| crystal | case | functional | remark | initial-state gallium 1s core-electron binding energy minus its mean value in the film without defects [eV] | initial-state ΔBE(Ga 1s) vs. the same atom without the defect [eV] |
|---|---|---|---|---|---|
| Ga-Zn-O in the amorphous phase (Ga:Zn at. ratio 2:1) | Ga atom (bonded to 4 O; 3.10 Å from the defect) at an O vacancy holding two H (charge +2; as one H on metal and a hydroxyl; the missing O was bonded to 2 Ga and 1 Zn; nearest metals Zn at 1.7 Å, Ga at 1.8 Å, Ga at 3.1 Å, Ga at 3.3 Å and Ga at 3.3 Å) | r²SCAN | not checked against measurements; a learned potential made the glass; includes a lasting rearrangement of the glass; without the cell's charged background, about 0.2 eV higher per unit of positive charge; with the core hole its sign may differ | 0.67 | -0.02 |
| a-InGaZnO4 | Ga atom (bonded to 5 O; 3.55 Å from the defect) at an O vacancy with one H 2.3 Å away (charge +1; as H on metal; the missing O was bonded to 1 In, 1 Ga and 2 Zn; the metals nearest to the vacant site are Ga at 2.0 Å, Zn at 2.2 Å, Zn at 2.4 Å, In at 3.0 Å and Ga at 3.1 Å) | r²SCAN | not checked against measurements; a learned potential made the glass; without the cell's charged background, about 0.2 eV higher per unit of positive charge; with the core hole its sign may differ | 0.06 | -0.05 |
| In-Ga-O in the amorphous phase (In:Ga at. ratio 1:5) | Ga atom (bonded to 4 O; 3.62 Å from the defect) at an O vacancy holding one H (charge +1; as H on metal; the missing O was bonded to 4 Ga; nearest metals Ga at 1.9 Å, Ga at 2.2 Å, Ga at 2.3 Å, Ga at 2.5 Å and Ga at 3.3 Å) | r²SCAN | not checked against measurements; a learned potential made the glass; without the cell's charged background, about 0.2 eV higher per unit of positive charge; with the core hole its sign may differ | 0.07 | -0.10 |
| amorphous phase of In-Ga-Zn-O with 3:2:1 cation stoichiometry | Ga atom (bonded to 5 O; 3.58 Å from the defect) at interstitial H (charge -1; as H on metal; nearest metals In at 1.8 Å, Ga at 2.0 Å, Zn at 2.0 Å, Ga at 2.8 Å and Ga at 3.1 Å) | r²SCAN | not checked against measurements; a learned potential made the glass; usually not the lowest form at this charge; without the cell's charged background, about 0.2 eV higher per unit of positive charge; with the core hole its sign may differ | 0.20 | 0.09 |